a shorted capacitor of polar (Pca21) Hf0.5Zr0.5O2 (001) between Ti-ended TiN(111) electrodes, 8 cation planes thick, ordered alloy, rock-salt TiN strained to fit the film, abrupt single-domain model, polarization counted from cubic fluorite, polarized from bottom to top, with one added H atom between cation planes 2 and 3 from the bottom, one per 79 Å², neutral cell | PBEsol with a finer k-mesh on r2SCAN+rVV10 geometries (remark: not checked against measurements; the defect may be spread over several sites; the film became distorted at an interface) | raw formation energy of an added H atom with respect to H2 at 0 K: 0.70 eV
(0001)-oriented wurtzite Al0.67Sc0.33N between short-circuited titanium-terminated TiN(111) electrodes, 8 cation planes thick, ordered alloy with zigzag chains of the rarer cation, rock-salt TiN strained to fit the film, abrupt single-domain model, polarized from bottom to top, with one added H atom in the layer of cation plane 7 from the bottom, one per 55 Å², neutral cell | r2SCAN+rVV10 (remark: not checked against measurements; the electrode is strained by up to 5.6%) | raw formation energy of an added H atom with respect to H2 at 0 K: 0.86 eV | Bader electron transfer from the defect to the bottom electrode atoms: 0.11 | Bader electron transfer ΔN (defect → top-electrode atoms): 0.00 | Bader charge of the added H: 0.35 e